At the rev-vdW-DF2 level, the reaction N2H4* → NH2NH* + H* on Ru(0001) precovered with 1.9 (EtCp) per nm² (1.59 nm² cell) (remark: not checked against measurements) shows an energy of reaction with all species adsorbed separately of -0.95 eV. At the r2SCAN meta-GGA level, the H-H pair (interstitial H) in Cu in Fm-3m (108-site supercell, 5.07 Å apart, sharing no host neighbours, each H beside 6 Cu) shows a change in total relaxation volume on association of the two defects of 0.1 Å^3, a maximum displacement d<sub>max</sub> of the host atoms of 0.04 angstrom, a H Bader charge of -0.28 e and a d<sub>min</sub>(H-Cu) of 1.82 angstrom. At the r2SCAN meta-GGA level, polar orthorhombic (Pca21) HfO<sub>2</sub> with In on 12.5% of the cation sites and Ta on 12.5% of the cation sites (stress-free, one quasi-random Hf24In4Ta4O64 cell, uniform polarization reversal through the tetragonal structure) (remark: the same calculation in r2SCAN+rVV10 missed its lab check; the tetragonal structure is no minimum here, so the path may pass by others; real films switch at far lower fields) shows a theoretical intrinsic coercivity from the steepest slope of the polarization-reversal path, forward of 14.0 MV/cm and an E<sub>c</sub> (intrinsic, max. path slope, backward) of 14.5 MV/cm. According to r2SCAN+rVV10, the reaction O-[C3H9Si]* + Ru(acac)3 → O-Ru(acac)2* + [C3H9Si]acac (Ru(acac)3 = tris(acetylacetonato)ruthenium) at a full inhibitor layer of (dimethylamino)trimethylsilane (bound by SiMe3(NMe2) + H* → SiC3H9* + C2H7N; 2.8 per nm²), less one molecule per cell, on amorphous SiO2 with 4.1 OH per nm² (1.45 nm² cell) (remark: not checked against measurements; a higher saddle may lie on the way; crowded by its periodic images; one patch of a glass that a learned potential made; the slab has a lower form) has a reaction barrier from the adsorbed state of 3.40 eV. According to HSE06//r2SCAN+rVV10, m-HfO<sub>2</sub>(-111), clean before modification, with 5.3 O nm⁻² converted to 2 Br each (1.31 nm² cell) (remark: a rebuilt layer, which a real surface needn't reach) has a vacuum-referenced valence-band maximum (VBM) of the slab of -7.80 eV and a lowest unoccupied state of the slab, referenced to the vacuum level of -3.88 eV. At the r2SCAN ΔSCF level, an O atom (neighbours Ga at 1.80 Å (which has 4 O), Ga at 1.91 Å (5 O), In at 2.18 Å (5 O); 1.93 Å from the defect) at an O vacancy (charge +2; the missing O was bonded to 1 In, 2 Ga and 1 Zn; nearest metals Ga at 2.1 Å, In at 2.2 Å, Ga at 2.3 Å, Zn at 2.4 Å and Ga at 3.6 Å) in amorphous InGaZnO4 (cooled at 270 K/ps) (remark: not checked against measurements; a learned potential made the glass; without the cell's charged background, about 0.2 eV higher per unit of positive charge) shows an O 1s core-level binding energy shift relative to the O average in the defect-free film of 1.01 eV. At the rev-vdW-DF2 level, loss of one H atom from adsorbed CH<sub>2</sub>NH<sub>2</sub> to the surface, forming CH<sub>2</sub>NH* and H*, on Si-terminated TaSi<sub>2</sub>(10-12) shows a N-H bond length in the transition state (breaking bond) of 1.60 angstrom, an abs(ν<sub>imag</sub>) at the TS, rigid slab of 1159 cm^-1, a net adsorbate charge at the transition state from Bader analysis of -1.14 e and an E<sub>ZPE</sub>(TS) − E<sub>ZPE</sub>(IS) of -0.24 eV. At the r2SCAN+rVV10 level, the reaction SiH3* + H* → SiH2* + H2(g) (elimination from an adsorbed fragment; the group's H leaves with the other site's H) at two bonded surface atoms (Si-SiH3 and Si-H) on otherwise H-covered Si(110) (1.25 nm² cell) (remark: not checked against measurements) shows an energy of reaction to the separated products, best of the sites examined of 1.62 eV.